First-principles data

## InGaZnO₄ (indium gallium zinc oxide) (#10), defect pair of a F-for-O substitution and a Li-for-Zn substitution, with its cations ordered, in its lowest form at each charge
HSEsol results
remark: one charge would lose its carrier to a band; not checked against measurements
(2+/+) defect level above the top of the valence band: -0.06 eV
pressure coefficient of the energy separation from the VBM up to the (+2/+1) level: -27 meV/GPa
pressure coefficient of the energy separation from the (+2/+1) level up to the CBM: 49 meV/GPa

## t-ZrO₂, Ni-for-Zr substitution
r²SCAN with HSE06 band edges results
remark: less sure for a partly filled d or f shell; the host's gap may be too narrow; this method missed its lab check
(3-/4-) defect level above the top of the valence band: 5.19 eV
(3-/4-) defect level below the bottom of the conduction band: 0.52 eV

## Mo-substitutional Ga in freestanding ML 2H-MoS₂
r²SCAN+rVV10 with spin–orbit coupling results
remark: such values missed their lab check
(-/2-) defect level above the top of the valence band: 1.92 eV
(-/2-) defect level below the bottom of the conduction band: -0.19 eV
vacuum-referenced (-1/-2) charge transition level: -4.20 eV

## HfO2 (Pca21), Ta on Hf's site, net spin 1 μB at charge -4 and 0 μB at charge -5
HISS results
remark: an unsure charge correction; the host itself traps this carrier about as well; this method missed its lab check
(4-/5-) defect level above the top of the valence band: 6.52 eV
(4-/5-) defect level below the bottom of the conduction band: 0.45 eV

## β-Si₃N₄, vanadium-for-Si substitution
r²SCAN with HSE06 band edges results
remark: less sure for a partly filled d or f shell; the host's gap may be too narrow; this method missed its lab check
(+/0) defect level above the top of the valence band: 1.61 eV
(+/0) defect level below the bottom of the conduction band: 4.15 eV
(0/-) defect level above the top of the valence band: 3.04 eV
(0/-) defect level below the bottom of the conduction band: 2.72 eV
(-/2-) defect level above the top of the valence band: 5.23 eV
(-/2-) defect level below the bottom of the conduction band: 0.54 eV

## substrate-free 1L 1T-SnS₂ containing an intralayer C interstitial
r²SCAN+rVV10 with spin–orbit coupling results
remark: depends on the cell's size; the same atoms are lower as another defect; such values missed their lab check
(+/0) defect level above the top of the valence band: 1.40 eV
(+/0) defect level below the bottom of the conduction band: 0.56 eV
vacuum-referenced (+1/0) charge transition level: -5.71 eV
(0/-) defect level above the top of the valence band: 2.09 eV
(0/-) defect level below the bottom of the conduction band: -0.13 eV
vacuum-referenced (0/-1) charge transition level: -5.03 eV

## 2H-MoTe₂, Sb-for-Te substitution
HSE results
remark: may be too deep; not checked against measurements
(0/-) defect level above the top of the valence band: 0.20 eV
(0/-) defect level below the bottom of the conduction band: 1.01 eV

## B4C (Cm), interstitial Ni
HSE results
remark: a lower state may be missing; less sure for a partly filled d or f shell; the host's gap may be too narrow; this method missed its lab check
(+/0) defect level above the top of the valence band: 1.21 eV
(+/0) defect level below the bottom of the conduction band: 2.59 eV

## Ti-for-P substitution in suspended monolayer black phosphorus
rev-vdW-DF2 results
remark: such values missed their lab check
(+/0) defect level above the top of the valence band: -0.31 eV
(+/0) defect level below the bottom of the conduction band: 1.09 eV
vacuum-referenced (+1/0) charge transition level: -5.46 eV
(0/-) defect level above the top of the valence band: 0.93 eV
(0/-) defect level below the bottom of the conduction band: -0.15 eV
vacuum-referenced (0/-1) charge transition level: -4.22 eV

## bixbyite In₂O₃ (#206), In vacancy, on the In site with 6 O neighbours at a mean 2.19 Å, net spin 2 μB at charge +1 and 1 μB at charge 0
HISS results
remark: the same atoms are lower as another defect; this method missed its lab check
(+/0) defect level above the top of the valence band: 1.37 eV
(+/0) defect level below the bottom of the conduction band: 2.18 eV

## GaN (gallium nitride), P-for-N substitution, net spin 1 μB at charge +1 and 0 μB at charge 0
r²SCAN results
remark: one charge would lose its carrier to a band; depends on the cell's size; this method missed its lab check
(+/0) defect level above the top of the valence band: -0.08 eV
(+/0) defect level below the bottom of the conduction band: 2.44 eV

## monoclinic Ga₂O₃, Cu-for-Ga substitution, in its lowest form at each charge
r²SCAN results
remark: one charge would lose its carrier to a band; not checked against measurements
(+/0) defect level above the top of the valence band: -0.13 eV
pressure coefficient of the energy separation from the VBM up to the (+1/0) level: -1 meV/GPa
pressure coefficient of the energy separation from the (+1/0) level up to the CBM: 46 meV/GPa

## zinc blende Ge₀.₅Si₀.₅, Pt-for-Ge substitution
G0W0@r²SCAN + r²SCAN relaxation energies results
remark: spin-orbit coupling matters here, and is left out; less sure for a partly filled d or f shell; not converged with the cell's size; not checked against measurements
(0/-) defect level above the top of the valence band: 0.72 eV

## zinc blende BP (#216), interstitial C
DD-RSH-CAM results
remark: a lower state may be missing; this method missed its lab check
(+/0) defect level above the top of the valence band: 0.98 eV
(+/0) defect level below the bottom of the conduction band: 0.98 eV
(0/-) defect level above the top of the valence band: 1.59 eV
(0/-) defect level below the bottom of the conduction band: 0.36 eV

## C (Fd-3m), Ni on C's site, in its lowest form at each charge
r²SCAN results
remark: the spin is unsure
(0/-) defect level above the top of the valence band: 2.24 eV
pressure coefficient of the energy separation from the VBM up to the (0/-1) level: 4 meV/GPa
pressure coefficient of the energy separation from the (0/-1) level up to the CBM: 1 meV/GPa
measured: C (diamond, Fd-3m): defect level above the valence band = 3 eV (for Ni, substitutional Ni, 0/- transition (acceptor), photo-EPR)

## zinc blende SiC, Sc-for-C substitution
HSE results
remark: less sure for a partly filled d or f shell; not checked against measurements
(3+/2+) defect level above the top of the valence band: 0.65 eV
(3+/2+) defect level below the bottom of the conduction band: 1.57 eV
(2+/+) defect level above the top of the valence band: 1.00 eV
(2+/+) defect level below the bottom of the conduction band: 1.23 eV

## CuAu-I Ga₀.₅Al₀.₅As, Ru-for-Al substitution, an ordered alloy
DD-RSH-CAM results
remark: less sure for a partly filled d or f shell
(+/0) defect level above the top of the valence band: 0.81 eV
(+/0) defect level below the bottom of the conduction band: 1.22 eV
(0/-) defect level above the top of the valence band: 1.26 eV
(0/-) defect level below the bottom of the conduction band: 0.77 eV
(-/2-) defect level above the top of the valence band: 1.66 eV
(-/2-) defect level below the bottom of the conduction band: 0.38 eV

## Si, interstitial As, net spin 0 μB at charge +1 and 1 μB at charge 0
HISS results
remark: this method missed its lab check
(+/0) defect level above the top of the valence band: 0.46 eV
(+/0) defect level below the bottom of the conduction band: 0.95 eV

## AlN (aluminum nitride), defect pair of a C-for-N substitution and a Ge-for-Al substitution, in its lowest form at each charge
HSE results
remark: not checked against measurements
(+/0) defect level above the top of the valence band: 0.90 eV
pressure coefficient of the energy separation from the VBM up to the (+1/0) level: -1 meV/GPa
pressure coefficient of the energy separation from the (+1/0) level up to the CBM: 44 meV/GPa

## an extra Cu atom in hydrogenated amorphous silicon carbonitride (SiCN:H) with 21% H, mean over cells' lowest sites
PBEsol on r²SCAN geometries results
remark: not checked against measurements; the glass is a bond-switching model; the guest binds to a flaw of the glass in some cells; charge or spin leaves the guest in some cells
(0/-) defect level above the top of the valence band: 1.38 eV

## Ru atom dissolved interstitially in amorphous Ta₂O₅, mean over cells' lowest sites
r²SCAN results
remark: not checked against measurements; a learned potential made the glass; charge or spin leaves the guest in some cells
(0/-) defect level above the top of the valence band: 3.61 eV

## substitutional defect B_Se in an unsupported InSe sheet one monolayer thick
r²SCAN+rVV10 with spin–orbit coupling results
remark: such values missed their lab check
(0/-) defect level above the top of the valence band: 1.13 eV
(0/-) defect level below the bottom of the conduction band: 0.92 eV
vacuum-referenced (0/-1) charge transition level: -5.11 eV

## HfZrO4 (Cmmm), interstitial Ti
HSE results
remark: a lower state may be missing; less sure for a partly filled d or f shell; the host's gap may be too narrow; this method missed its lab check
(4+/3+) defect level above the top of the valence band: 2.80 eV
(4+/3+) defect level below the bottom of the conduction band: 2.52 eV
(3+/2+) defect level above the top of the valence band: 3.80 eV
(3+/2+) defect level below the bottom of the conduction band: 1.52 eV
(2+/+) defect level above the top of the valence band: 4.37 eV
(2+/+) defect level below the bottom of the conduction band: 0.95 eV

## substrate-free 1L 2H-WTe₂ with one Te adatom
r²SCAN+rVV10 with spin–orbit coupling results
remark: such values missed their lab check
(0/-) defect level above the top of the valence band: 1.38 eV
(0/-) defect level below the bottom of the conduction band: -0.53 eV
vacuum-referenced (0/-1) charge transition level: -3.21 eV